Calculated properties

Q: What does r²SCAN+rVV10 and r²SCAN give for Al2Te3 [Cc] (remark: signs depend on the cell's orientation)?
A: The piezoelectric charge constant (d11) is -3.0 pC/N, the piezoelectric charge constant (d12) is 2.3 pC/N, the piezoelectric charge constant (d13) is 0.1 pC/N, the piezoelectric charge constant (d15) is -1.7 pC/N, the piezoelectric charge constant (d24) is 2.8 pC/N and the piezoelectric charge constant (d26) is 3.0 pC/N.

Q: What does DFT (r2SCAN) give for hexagonal molybdenum trioxide (MoO3) [P63] (remark: signs depend on the cell's orientation)?
A: The piezoelectric charge constant (d14) is 24.5 pC/N, the piezoelectric charge constant (d15) is -61.3 pC/N, the piezoelectric charge constant (d31) is -2.3 pC/N and the piezoelectric charge constant (d33) is -8.4 pC/N.

Q: What does r²SCAN+rVV10 and r²SCAN give for KTbGeS4 [P21] (remark: signs depend on the cell's orientation)?
A: The piezoelectric charge constant (d14) is -0.8 pC/N, the piezoelectric charge constant (d16) is -3.9 pC/N, the piezoelectric charge constant (d21) is 1.6 pC/N, the piezoelectric charge constant (d22) is 4.1 pC/N, the piezoelectric charge constant (d23) is -4.3 pC/N and the piezoelectric charge constant (d25) is 1.2 pC/N.

Task: estimate the r²SCAN+U and HSE06 result for monoclinic MgMn4O8 [Pc] (remark: signs depend on the cell's orientation).
Answer: piezoelectric charge constant (d31) 1.0 pC/N, piezoelectric charge constant (d32) -0.8 pC/N, piezoelectric charge constant (d33) -0.2 pC/N and piezoelectric charge constant (d35) 0.5 pC/N

Q: What does r²SCAN+U and HSE06 give for trigonal BaMnSnF6 [P3] (remark: signs depend on the cell's orientation)?
A: The piezoelectric charge constant (d11) is 22.3 pC/N, the piezoelectric charge constant (d14) is -0.9 pC/N, the piezoelectric charge constant (d15) is -14.8 pC/N, the piezoelectric charge constant (d22) is 1.9 pC/N, the piezoelectric charge constant (d31) is -0.1 pC/N and the piezoelectric charge constant (d33) is -9.6 pC/N.

Q: What does r²SCAN+rVV10 and r²SCAN give for orthorhombic Sr2MgBi2 [Cmc21] (remark: signs depend on the cell's orientation)?
A: The piezoelectric charge constant (d15) is -1.0 pC/N, the piezoelectric charge constant (d24) is -12.1 pC/N, the piezoelectric charge constant (d31) is -4.0 pC/N, the piezoelectric charge constant (d32) is -20.1 pC/N and the piezoelectric charge constant (d33) is 36.3 pC/N.

Q: What does DFT (r2SCAN) give for monoclinic Sr2P6O17 [P21] (remark: signs depend on the cell's orientation)?
A: The piezoelectric charge constant (d14) is -3.9 pC/N, the piezoelectric charge constant (d16) is -0.4 pC/N, the piezoelectric charge constant (d21) is 2.6 pC/N, the piezoelectric charge constant (d22) is 10.2 pC/N, the piezoelectric charge constant (d23) is -0.7 pC/N and the piezoelectric charge constant (d25) is -4.2 pC/N.

Task: estimate the r²SCAN+rVV10 and HSE06 result for hexagonal K6MnS4 [P63mc] (remark: signs depend on the cell's orientation).
Answer: piezoelectric charge constant (d15) 3.5 pC/N, piezoelectric charge constant (d31) 7.0 pC/N and piezoelectric charge constant (d33) -18.1 pC/N

Task: estimate the r²SCAN+U and HSE06 result for triclinic Mn2FeGaO6 [P1] (remark: signs depend on the cell's orientation).
Answer: piezoelectric charge constant (d11) 0.3 pC/N, piezoelectric charge constant (d12) -0.5 pC/N, piezoelectric charge constant (d13) 0.2 pC/N, piezoelectric charge constant (d14) 0.0 pC/N, piezoelectric charge constant (d15) -9.6 pC/N and piezoelectric charge constant (d16) 6.2 pC/N

Task: estimate the DFT (r2SCAN) result for tetragonal Ag2MgTiS4 [I-4] (remark: signs depend on the cell's orientation).
Answer: piezoelectric charge constant (d14) 18.4 pC/N, piezoelectric charge constant (d15) -3.6 pC/N, piezoelectric charge constant (d31) -2.0 pC/N and piezoelectric charge constant (d36) 12.1 pC/N

Task: estimate the r²SCAN+rVV10 and r²SCAN result for orthorhombic TlAgTeO3 [Iba2] (remark: signs depend on the cell's orientation).
Answer: piezoelectric charge constant (d15) 1.7 pC/N, piezoelectric charge constant (d24) -5.2 pC/N, piezoelectric charge constant (d31) 4.6 pC/N, piezoelectric charge constant (d32) 8.0 pC/N and piezoelectric charge constant (d33) -29.1 pC/N

Q: What does DFT (r2SCAN) give for wurtsalt ZnZrN2 [P3m1] (remark: signs depend on the cell's orientation)?
A: The piezoelectric charge constant (d15) is 16.5 pC/N, the piezoelectric charge constant (d22) is -8.2 pC/N, the piezoelectric charge constant (d31) is 0.4 pC/N and the piezoelectric charge constant (d33) is -1.6 pC/N.

Q: What does DFT (r2SCAN) give for tetragonal CsPO2N2H4 [P43212] (remark: signs depend on the cell's orientation)?
A: The piezoelectric charge constant (d14) is -2.7 pC/N.

Q: What does DFT (r2SCAN) give for KLiSO4 [P63] (remark: signs depend on the cell's orientation)?
A: The piezoelectric charge constant (d14) is -0.9 pC/N, the piezoelectric charge constant (d15) is 4.2 pC/N, the piezoelectric charge constant (d31) is 2.3 pC/N and the piezoelectric charge constant (d33) is -3.8 pC/N.
Experiment gives KLiSO4 (P63) a piezoelectric coefficient d15 of 0.9 pC/N, a piezoelectric coefficient d31 of -2.35 pC/N and a piezoelectric coefficient d33 of 5.2 pC/N.

Task: estimate the DFT (r2SCAN) result for tetragonal Nb4Co5As5 [I-4] (remark: signs depend on the cell's orientation).
Answer: piezoelectric charge constant (d14) 2.2 pC/N, piezoelectric charge constant (d15) -1.5 pC/N, piezoelectric charge constant (d31) -0.7 pC/N and piezoelectric charge constant (d36) 2.0 pC/N

Task: estimate the DFT (r2SCAN) result for rhombohedral Cu3NbSeS3 [R3m] (remark: signs depend on the cell's orientation).
Answer: piezoelectric charge constant (d15) -2.9 pC/N, piezoelectric charge constant (d22) -2.3 pC/N, piezoelectric charge constant (d31) -1.4 pC/N and piezoelectric charge constant (d33) 2.1 pC/N

Task: estimate the DFT (r2SCAN) result for chalcopyrite GaAlN2 (remark: signs depend on the cell's orientation).
Answer: piezoelectric charge constant (d14) 2.5 pC/N and piezoelectric charge constant (d36) 2.4 pC/N

Task: estimate the r²SCAN+U and HSE06 result for tetragonal MnHfTiO6 [P42nm] (remark: signs depend on the cell's orientation).
Answer: piezoelectric charge constant (d15) -0.8 pC/N, piezoelectric charge constant (d31) 0.0 pC/N and piezoelectric charge constant (d33) -0.5 pC/N

Task: estimate the DFT (r2SCAN) result for orthorhombic SrBi3CuS6 [Pmc21] (remark: signs depend on the cell's orientation).
Answer: piezoelectric charge constant (d15) 78.7 pC/N, piezoelectric charge constant (d24) 1.3 pC/N, piezoelectric charge constant (d31) 2.1 pC/N, piezoelectric charge constant (d32) -2.6 pC/N and piezoelectric charge constant (d33) 3.1 pC/N

Task: estimate the DFT (r2SCAN) result for monoclinic CdZn2S3 [Cc] (remark: signs depend on the cell's orientation).
Answer: piezoelectric charge constant (d31) -1.5 pC/N, piezoelectric charge constant (d32) -1.4 pC/N, piezoelectric charge constant (d33) 3.1 pC/N and piezoelectric charge constant (d35) 0.4 pC/N